First-principles data

NiCuTe [P4/nmm], (001) surface, 17.3 Å film / HSE03 / calculated band gap 0.00 eV
ScAuAg, (100) slab, roughly 9 Å in thickness, outermost Ag sites occupied by Cu / hybrid DFT (HSE06) / calculated band gap 0.00 eV
ordered Ga0.6Al0.4P [C2], (100)-oriented surface, t_film = 17.2 Å / r2SCAN+D3(BJ) / calculated band gap 1.58 eV
ordered Al0.5In0.5O [I4mm] / rSCAN / calculated band gap 2.90 eV